r2SCAN meta-GGA gives Ti2TaZn (P4/mmm) a calculated band gap with spin-orbit coupling of 0.00 eV.